## amorphous Ga-Zn mixed oxide with a molar Ga-to-Zn ratio of 5:1, O atom (bonded to 1 Ga and 2 Zn; 3.93 Å from the defect) at an O vacancy holding two H (charge +2; as one H on metal and a hydroxyl; the missing O was bonded to 2 Ga and 2 Zn; nearest metals Ga at 1.8 Å, Zn at 2.2 Å, Ga at 2.3 Å, Zn at 2.5 Å and Ga at 3.2 Å)
LAK on r2SCAN geometries results
remark: such values missed their lab check; a learned potential made the glass
C_Q (e²qQ/h) of ¹⁷O: 5.45 MHz

## reactant complex of the gas-phase reaction Si(CH3)3(NHSi(CH3)3) + C6H5OH → Si(CH3)3(OC6H5) + Si(CH3)3(NH2), singlet; second reactant: a molecular model of a phenolic hydroxyl; surface modeled: an oxidised carbon mask, or a resist
ωB97M-V//ωB97X-D3(BJ) results
remark: not checked against measurements
ΔH(298 K) relative to separated reactants: -31.1 kJ mol⁻¹

## gaseous Te(SiH3), name: (silyl)tellurium
ωB97X-D3(BJ) results
Hirshfeld partial charge on tellurium: -0.03 e
net charge on the silyl ligand from Hirshfeld analysis: 0.03 e
Hirshfeld ρ_s(Te): 0.93
Hirshfeld ρ_spin(SiH₃): 0.07

## gas-phase silylation reaction SiHCl₃ + SiH₄ → SiH₃SiCl₃ + H₂
PW6B95-D3(BJ)//ωB97X-D3(BJ) results
remark: not checked against measurements
heat of reaction ΔH at 298 K: 7.3 kJ mol⁻¹

## rutile TiO2 with 1 Al for Ti and 1 F for O in 8 formula units, lowest arrangement found, (101) film clamped to the lattice of SnO2, space group P1, the ideal rutile cell's axes, single domain at 0 K and fixed strain
LDA results
remark: the same calculation in r2SCAN+rVV10 missed its lab check; for one orientation of the dopants; the cell is polar, so this may be a frozen ferroelectric's response; undoped rutile TiO2 comes out much too soft
effective dielectric constant perpendicular to the film plane over a ±1 MV/cm field range: 92.6
induced OOP polarization at 1 MV/cm (dielectrically stiffer sense): 8.00 μC/cm2
volumetric energy storage density (ESD) at 1 MV/cm across the film thickness in the stiffer bias polarity: 4.03 J/cm³

## gaseous CoCl(CO)3, name: tricarbonylchlorocobalt
binary-encounter-Bethe (BEB) theory on Hartree-Fock orbitals with an ωB97M-V threshold results
remark: not checked against measurements; Hartree-Fock's electronic state may differ from DFT's; a ground state's spin is unsure
Maxwellian EII rate coefficient at kT_e = 2 eV: 2.3e-16 m³/s
Maxwellian EII rate coefficient at kT_e = 3 eV: 1.9e-15 m³/s
Maxwellian EII rate coefficient at kT_e = 5 eV: 1.3e-14 m³/s
Maxwellian EII rate coefficient at kT_e = 10 eV: 7.2e-14 m³/s

## gaseous SO2, name: sulfur dioxide
ωB97X-D3(BJ) results
central atom–ligand distance d(S–O): 1.430 Å
θ(O–S–O): 119 degrees

## the aqueous cleavage of the Si-H bond of Si(SiH3)(NH2)(OH)-H (a cluster model of silicon with nitrogen) by OH⁻, 3 further explicit waters, etchant at 1 mol/L, associative path
r2SCAN-D4/SMD//B3LYP-D4 results
remark: this method missed its lab check
ΔG_RC relative to isolated reactants (T = 25 °C): -12.2 kJ mol⁻¹
G(TS1) − G(separated reactants) for Si–O bond formation with H transfer at 25 °C: 35.5 kJ mol⁻¹
G(adduct intermediate) − G(separated reactants) at 25 °C: 15.3 kJ mol⁻¹
G_rel of TS2 (Si-H scission, 2 H transfers, T = 25 °C, isolated reactants as zero): 26.4 kJ mol⁻¹
product-complex free energy at 25 °C, referenced to the free reactants: -94.5 kJ mol⁻¹

## the reaction Ir(EtCp)(CO)2* → Ir(EtCp)(CO)* + CO* on Ir(111)
harmonic transition-state theory on rev-vdW-DF2 results
remark: this method missed its lab check on barriers
log10(k_f/s⁻¹) at 200 °C: 10.5
log10(k_f/s⁻¹) at 300 °C: 10.9
log10(k_f/s⁻¹) at 400 °C: 11.3
log₁₀(k_−1/s⁻¹), reverse step, per site with θ = 1 for each reacting adsorbate, T = 300 °C: 5.4
common logarithm of the reaction probability per molecule striking the surface from the gas at 300 °C: 0.0

## amorphous SiO2 with one OH group to six Si (modelled as Si36O75H6), one CH4 molecule, at one cell's lowest site, centred 3.34 Å from the nearest atom of the undisturbed glass, closest contact H to H 2.57 Å, at rest
r2SCAN+rVV10 results
remark: the glass is a bond-switching model
net Bader charge on the molecule: 0.01 e
longest intramolecular bond length: 1.093 Å
largest single-atom displacement of the glass network: 0.03 Å
glass deformation energy E_def: 0.00 eV

## tin-doped 3C-SiC (F-43m) with [Sn_C] = 4.5×10²⁰ cm⁻³ (0.926% of that sublattice), periodically doped with neutral impurities, r2SCAN cell parameters from before doping, excluding SOC
r2SCAN results
remark: not checked against measurements
number of mobile carriers per dopant in the bands of the host: 0.00

## bare Mo(110), N atom (in C2H6N; bonded to 2 C, and to 2 Mo of the surface) of the adsorbed product of the step Ta(NMe2)5 → Ta(NMe2)4* + NMe2*, coverage 0.89 per nm²
r2SCAN ΔSCF on r2SCAN+rVV10 geometries results
remark: its lab check passed, but had no case like this; the product may have lower forms
N 1s binding energy (referenced to the Fermi level, calibrated to one measured line): 398.60 eV

## polar orthorhombic (Pca21) HfO2, (111) film at +2% biaxial strain, uniform polarization reversal through the tetragonal structure
PBEsol results
remark: not checked against measurements; the tetragonal structure is no minimum here, so the path may pass by others
transition-state energy for polarization switching, relative to the initial polar state: 63.7 meV per formula unit
P_sp (half the switching charge along c): 49.2 μC/cm2

## selenium-doped SnO₂ (space group P42/mnm) with 2.08% of the oxygen substituted (1.1×10²¹ dopant atoms/cm³), periodic array of neutral dopants, at the undoped r2SCAN lattice, site symmetry m, no spin-orbit coupling
r2SCAN results
remark: not checked against measurements; another form is close in energy, and other methods may prefer it
root-mean-square matrix element for electron scattering by dopants, multiplied by the cell volume, at wavevector transfer 0.65 Å⁻¹ and 1.50 eV from the band edge: 41 eV Å³

## clean (111) surface of platinum, reaction [C5H6O2]H* + HfCl4 → [C5H6O2]HfCl3* + HCl at a full inhibitor layer of acetylacetone (enol) (bound by Hacac → C5H7O2* + ½ H2; 2.4 per nm²), 1.67 nm² slab cell, gas phase at 10 Pa
transition-state theory on r2SCAN+rVV10 results
remark: not checked against measurements; with estimated vibrations
log10 of the net rate per site in s⁻¹ at 150 °C, ignoring competing reactions: 3.6
log10 of the net rate per site in s⁻¹ at 250 °C, ignoring competing reactions: 3.4
log10 of the net rate per site in s⁻¹ at 350 °C, ignoring competing reactions: 2.9

## layered hexagonal (held flat) GaN, clamped to the wurtzite phase's (0001) plane at -1% biaxial strain
LDA results
remark: not checked against measurements
unit-cell edge length a: 3.121 Å
c: 5.116 Å